Calculated properties

compound & symmetry & case & functional & remark & electron effective mass m* [m0] \\
\hline
HgCdMgTe3 & C222_1 & - & r²SCAN & - & 0.10 \\
C6H2Br2N2O & P2_12_12_1 & P = 1 GPa & r²SCAN+rVV10 & - & 3.75 \\
CdAg3KC6N6 & P312 & biaxially strained by +0.5% in the (0001) plane & MS1 & - & 0.62 \\
In3GaSe4 & P3m1 & -2.4% uniaxial strain along [11-20] & LDA & - & 0.08 \\
W4S3Se5 & Pm & biaxially strained by -0.8% in the (001) plane & r²SCAN+D3(BJ) & doubtful & 0.48 \\
C20H10N4S2 & P-1 & - & HSE06+D3(BJ) & - & 2.12 \\
C6H16O4P2 & P-1 & - & rVV10 & - & 1.12 \\
GaBN2 & P-6m2 & at 4 GPa & r²SCAN+D4 & - & 0.44 \\
CrGaB2O6 & R-3 & +1.5% uniaxial strain along [0001] & GGA-PBEsol & doubtful & 2.60 \\
Mg3Cd2HgTe6 & Cm & +3% uniaxial strain along [100], other dimensions held & GGA-PBEsol & - & 0.09 \\
C18H24N2O4 & P-1 & at 1 GPa & LDA & doubtful & 1.12 \\
Cd4KRbCs2P4 & C2/m & biaxially strained by +1% in the (010) plane & GGA-PBEsol & doubtful: the gap is so narrow that the bands may be inverted & 0.04 \\
Mg2Sc2O5 & P63/mmc & - & MS2 & - & 0.80 \\
Zn7HgS7Se & P3m1 & - & PBEsol+D3(BJ) & - & 0.12 \\
In3PAs2 & I-4m2 & - & r²SCAN & - & 0.03 \\
LaSeBr & Pnma & - & GGA-PBEsol & - & 0.90 \\
GaB2NP2 & P3m1 & - & r²SCAN & - & 0.24 \\
C8H9NOTe & P-1 & P = 1.5 GPa & GAM & - & 2.44 \\
AlBN2 & P-4m2 & - & GLLB-SC & - & 0.45 \\
AlSiO3 & P-31m & -1% [1-100] uniaxial strain & TASK & doubtful & 1.32 \\
Cu3P & Pm-3m & - & GGA-PBEsol & - & 0.27 \\
InKCs2H4 & Cm & - & r²SCAN & - & 0.62 \\
CsInSe2 & C2/c & - & GGA-PBEsol & doubtful: two programs disagree under PBEsol & 0.26 \\
Ba2Sc2O5 & P4/mmm & - & LDA & - & 0.67 \\